Simulation summary

amorphous-phase InGaZnO4, O atom (of a hydroxyl; neighbours Zn at 1.91 Å (which has 4 O), Ga at 2.13 Å (5 O), In at 2.31 Å (6 O); H at 0.979 Å; 0.98 Å from the defect) at interstitial H (charge +1; as a hydroxyl; nearest metals Zn at 2.2 Å, In at 2.5 Å, In at 2.6 Å, Ga at 2.6 Å and In at 2.7 Å), spectral broadening 1 eV, measured ZnO peak used as the energy calibration standard by r2SCAN with half a core hole (remark: such values missed their lab check; a learned potential made the glass) => onset of the O K-edge absorption (where the cross-section reaches 0.25 Mb) 533.97 eV, centroid of the O K-edge absorption (over 528 to 548 eV) 540.06 eV, peak energy of the O K-edge absorption (the only peak) 537.7 eV